Simulation summary

We ran DD-PBE0 on HSE06 geometries on substitutional Cl on the C site complexed with substitutional vanadium on the Si site in 4H-SiC (P6$_3$mc, #186) (4H polytype, charge +3, spin 1/2, on the quasi-cubic site of C and the quasi-cubic site of Si, about Cs symmetry, nucleus: C with 3 Si at 1.86 to 1.87 Å and 1 V at 1.95 Å, 1.95 Å from the atom with the most spin, mean of 2 alike) and found that its isotropic ¹³C hyperfine coupling a is -11.7 MHz, its axial ¹³C hyperfine coupling b (A∥ = a + 2b) is 3.38 MHz and its net spin on the atom (in its Voronoi cell) is 0.015 electrons.
We ran r²SCAN on HSE06 geometries on the N$_{\mathrm{C}}$-S$_{\mathrm{C}}$ complex in cubic C (Fd$\bar{3}$m, #227) (charge 0, spin 1/2, about Cs symmetry, nucleus: C with 3 C at 1.49 to 1.53 Å and 1 S at 1.77 Å, 1.77 Å from the atom with the most spin) (remark: this charge is never the stable one; in a test radical the isotropic part was over 25% off the all-electron value) and found that its isotropic ¹³C hyperfine coupling a is 166 MHz and its axial ¹³C hyperfine coupling b (A∥ = a + 2b) is 11.0 MHz.